Calculated properties

## Cd2ZnTe3 (Imm2), (100) surface, 8.9 Å film
DFT-PBEsol results
EA: 3.7 eV

## (110) zinc-blende SnC surface, hydrogen-terminated film, 5.3 Å thick
DFT-r2SCAN results
EA: 2.3 eV